First-principles data

When the Pt(111)/w-Al0.67Sc0.33N(0001)/Pt(111) capacitor in short circuit (8 cation planes thick, ordered alloy with zigzag chains of the rarer cation, fcc Pt strained to fit the film, abrupt single-domain model, polarized from bottom to top, with one added H atom in the layer of cation plane 2 from the bottom, one per 55 Å², neutral cell, planes counted from the interface that the polarization points away from) is calculated with r²SCAN+rVV10 (remark: not checked against measurements), the average cation Bader charge in cation layer 1 is 2.22 e, the average cation Bader charge in cation layer 2 is 2.23 e, the average cation Bader charge in cation layer 3 is 2.23 e, the average cation Bader charge in cation layer 4 is 2.23 e, the average cation Bader charge in cation layer 5 is 2.23 e and the average cation Bader charge in cation layer 6 is 2.23 e.